Computed values

- YAuGa in Imm2: DFT-r2SCAN bulk modulus K 100 GPa
- Sc5Cl8 in C2/m: r2SCAN+rVV10 D(EF) 0.22 per eV per atom